{"compound": "Re3Ir", "space_group": "P63/mmc", "method": "DFT-r2SCAN", "E_f [eV/atom]": -0.24}
{"compound": "Ra3SnSi3Se", "space_group": "Pnma", "method": "r2SCAN+rVV10", "calculated VBM–CBM gap [eV]": 1.14}
{"compound": "SrLaAlGeO₆", "space_group": "I-4", "method": "DFT-r2SCAN", "calculated VBM–CBM gap [eV]": 4.18}
{"compound": "intermetallic BaRhPdBi₂", "space_group": "P2₁/m", "system": "(100) facet", "method": "r2SCAN+rVV10", "surface energy σ [J/m²]": 0.84}
{"compound": "titanium copper gold silicide Ti₂CuAuSi₂", "space_group": "Pmc2₁", "system": "(130) facet", "method": "DFT-r2SCAN", "surface energy σ [J/m²]": 1.77}
{"compound": "CuTe (copper(II) telluride)", "space_group": "P3m1", "method": "DFT-r2SCAN", "magnetic moment [μB/atom]": 0.00}
{"compound": "Na₃AlO₂(O₂)", "space_group": "Imma", "method": "DFT-r2SCAN", "magnetic moment [μB/atom]": 0.00}
{"compound": "calcium thallium indium nitride Ca₂Tl₃InN", "space_group": "P3m1", "method": "r2SCAN+rVV10", "atomic volume [Å^3/atom]": 24.6}
{"compound": "calcium zinc scandium sulfide CaZn₂Sc₁₁S₁₀", "space_group": "P4/nmm", "method": "DFT-r2SCAN", "magnetic moment [μB/atom]": 0.00}
{"compound": "intermetallic BaNiCu₄", "space_group": "P-6m2", "system": "(11-21) facet, treated as non-magnetic", "method": "DFT-r2SCAN", "surface energy σ [J/m²]": 0.92}
{"compound": "TaGe2", "space_group": "P6222", "method": "the RPA on formation and cohesion (on r2SCAN's orbitals)", "formation energy from exact exchange plus RPA correlation (EXX+RPA) [eV/atom]": -0.24, "E_coh (RPA) [eV/atom]": 5.51}
{"compound": "intermetallic Ta₃Al", "space_group": "Pm-3n", "method": "DFT-PBEsol", "crystallographic density Dx [g/cm3]": 13.85, "energy relative to competing phases [meV atom⁻¹]": 71, "electronic density of states at the Fermi level N(EF) [per eV per atom]": 1.49}
{"compound": "LiMg4AlV4O10", "space_group": "P21/m", "system": "neutral V vacancy, V-rich", "method": "r2SCAN+U", "energy of formation [eV]": 0.93}
{"compound": "Rb₃GdMgHfO₆", "space_group": "C2", "system": "(131) facet", "method": "DFT-r2SCAN", "surface energy σ [J/m²]": 0.50}
{"compound": "Cs₆Li₆Sc₄₇In₃₇Te₉₆", "space_group": "P-3m1", "method": "r2SCAN+rVV10", "energy relative to competing phases [meV atom⁻¹]": 53, "crystal binding energy relative to isolated atoms [eV/atom]": 3.94, "electronic density of states at the Fermi level N(EF) [per eV per atom]": 0.07}
{"compound": "InAlSb2", "space_group": "I-42d", "method": "DD-r2SCANH with spin-orbit coupling", "bandgap difference (lowest direct − fundamental, DD-r2SCANH) [eV]": 0.00}